Simulation summary

| Crystal | Space group | System | Functional | Calculated band gap [eV] | measured |
|---|---|---|---|---|---|
| chalcopyrite GaAgSe<sub>2</sub> | #122 | -0.8% [100] uniaxial strain | revPBE+D3(BJ) | 0.35 | unstrained GaAgSe2 (chalcopyrite, I-42d): band gap 1.8 eV (298 K, direct) |